Calculated properties

Compound, Symmetry, Method, Result
Sr2Zn15In2, No. 166, DFT (r2SCAN), Im ε_inter at ħω = 3 eV 13; Im ε_inter at ħω = 5 eV 3.2
MoNiRhPt, I-4m2, DFT (r2SCAN), Im ε_inter at ħω = 0.5 eV 48; Im ε_inter at ħω = 0.75 eV 53; Im ε_inter at ħω = 1 eV 40; Im ε_inter at ħω = 1.25 eV 45; Im ε_inter at ħω = 1.5 eV 48; Im ε_inter at ħω = 2 eV 45